Task: estimate the ωB97M-V/SMD//B3LYP-D4 with no outer waters result for the [Ta(C₆H₆NO₆)(OH)₂(H₂O)] species in an aqueous medium (pentagonal bipyramidal, singlet, ligand bound by 1 amine N and 3 carboxyl O; ligand, in any protonation state: nitrilotriacetate).
Answer: Wiberg bond order, Ta–carboxyl O (minimum) 0.51, highest Ta–O(carboxyl) Wiberg bond order 0.60, Wiberg bond index between Ta and the amine N of the ligand 0.37, lowest Ta–OH Wiberg bond index 0.89, largest Ta–O(hydroxo) Wiberg bond index 1.04 and Wiberg bond index between tantalum and the aqua ligand 0.39